According to LAK, Nb2MoWSe8 (space group Pm) has a density of states within about 0.4 eV of the Fermi level of 0.390 states/eV per atom.
At the mBEEF level, a substitutional Lu impurity at the Nb site in 211 MAX phase Nb2AlC (substituted fraction x = 1/16) (remark: doubtful: it includes the strain energy of another functional's geometry) shows a substitution energy of 0.5 eV.
According to DFT (LDA), the (110) face of TiV3 (space group Cmcm) (d_slab = 9.9 Å) has a density of states within about 0.2 eV of the Fermi level of 1.514 states/eV per atom.
According to LAK, SrS2O (space group Aea2) (remark: doubtful) has a hole mass (harmonic mean over directions) of 1.095 m_e.
At the DFT-PBEsol level, ZrTiAg (space group Cm) shows a volume of 19 Å³ per atom.
According to DFT-PBEsol, Hf5Zr7Fe2Ni2 (space group C2) has a density of 9.867 g/cm³, a mean distance to the nearest neighbour of 2.801 Å, a lattice constant a of 6.368 Å, a lattice constant b of 14.61 Å, a lattice constant c of 6.366 Å and a β of the conventional cell of 90.00 °.
At the DFT-PBEsol level, LaCu2InO4 (space group P-3m1) shows a bulk modulus of 113 GPa.
According to DFT-HSE06, In3Ga2Al2As7 (space group I-4m2) has a theoretical widest gap near the Fermi level of 1.096 eV and a theoretical gap between filled and empty levels of 1.096 eV.
At the HSEsol level, IrRhCo2 (space group I-4m2) shows a theoretical band gap of 0.0 eV.
According to r2SCAN+SOC, the (100) face of Ti2Pt2Pd (space group P4/mbm) (d_slab = 3.6 Å) has a density of states within about 0.2 eV of the Fermi level of 1.184 states/eV per atom.
According to DFT-PBEsol, AgIn2SbTe2 (space group I-4m2) has a theoretical band gap of 0.0 eV.
According to HSE06+D3(BJ), a nanosheet of Ga2S2Te (space group R-3m) (2 ML) has a work function of 5.4 eV.
At the DFT-HSE06 level, Ti2V3Fe (space group R-3m) shows an energy of formation of 0.0 eV per atom.
At the DFT-r2SCAN level, V4FeS4 (space group I4/m) shows a density of states within about 0.4 eV of the Fermi level of 0.612 states/eV per atom, a spin polarisation near the Fermi level of 5.64 % and a largest spin moment on one atom of 2.329 μB.
According to DFT-PBEsol, Pd3Sn (space group I4/mmm) has a density of states within about 0.2 eV of the Fermi level of 0.342 states/eV per atom and a mean Fermi velocity of 7.980 10⁵ m/s.
At the DFT-PBEsol level, the (110) face of Ta5Ru (space group P4/mmm) (d_slab = 11.3 Å) shows a theoretical band gap of 0.0 eV.